First-principles data

At the PBEsol level, Hf2SrBaO6 in P4/mmm, #123 ((110) biaxial strain, ε = -1.6%) (remark: doubtful) shows a harmonic average of the effective mass of holes over crystal directions of 1.181 mₑ.

At the PBE level, Al2YScO6 in P-3m1, #164 ((0001) biaxial strain, ε = -1%) shows a harmonic average of the effective mass of holes over crystal directions of 1.198 mₑ, an E_strain of 1.967 meV/atom and an average in-plane stress (tensile positive) of -2.650 GPa.